r²SCAN gives interstitial Au (Au_i) in YAl3N4 [Cm] (remark: with the framework broken) an Au binding energy (one added atom) of -3.72 eV.

r²SCAN predicts that interstitial Au (Au_i) in ScAl3N4 [Cm] (remark: with the framework broken) has an Au binding energy (one added atom) of -6.27 eV.